Calculated properties

compound & case & functional & remark & result \\
\hline
the gas-phase protolysis MgCp2 + HCl → MgCpCl + CpH & - & ωB97M-V//ωB97X-D3(BJ) & - & molar reaction enthalpy Δ$_{r}$H at T = 298 K -46.0 kJ mol⁻¹; Δ$_{r}$G(100 °C, 1 bar) -58.8 kJ mol⁻¹; Δ$_{r}$G(200 °C, 1 bar) -62.3 kJ mol⁻¹; Δ$_{r}$G(300 °C, 1 bar) -65.6 kJ mol⁻¹; Δ$_{r}$G(400 °C, 1 bar) -68.8 kJ mol⁻¹ \\
a-InGaZnO$_{4}$ (cooling rate 3 K/ps) & O atom (bonded to 1 In, 1 Ga and 1 Zn; 3.52 Å from the defect) at interstitial H (charge +1; as a hydroxyl; nearest metals Ga at 2.4 Å, Zn at 2.5 Å, In at 2.9 Å, Zn at 3.0 Å and Ga at 3.3 Å) & r²SCAN & such values missed their lab check; a learned potential made the glass & ¹⁷O C_Q 5.01 MHz; asymmetry η$_{Q}$ of the quadrupole coupling tensor 0.21 \\